First-principles data

PBEsol run on tetragonal ScHfAg4 in P4/mmm, tetragonal finished: bulk modulus K = 121 GPa